Q: What does DFT (PBEsol) give for GeSiO4 in I-4 (+2.4% biaxial strain in the (110) plane, other dimensions held) (remark: doubtful)?
A: The hole mass (harmonic mean over directions) is 5.205 m_e.

Q: What does LAK give for Zr3GeO8 in Pmmm, orthorhombic (+1% uniaxial strain along [010])?
A: The hole mass (harmonic mean over directions) is 2.202 m_e, the energy relative to the unstrained cell is 1.221 meV/atom and the uniaxial stress, positive in tension is 3.466 GPa.

Task: estimate the DFT (PBEsol) result for TaVO5 in P21/m (-3% biaxial strain in the (010) plane).
Answer: hole mass (harmonic mean over directions) 2.087 m_e, energy relative to the unstrained cell 26.18 meV/atom and mean in-plane stress, positive in tension -11.33 GPa

Q: What does DFT (r2SCAN) give for WSSe in P-6m2 (-1% biaxial strain in the (0001) plane)?
A: The hole mass (harmonic mean over directions) is 0.720 m_e.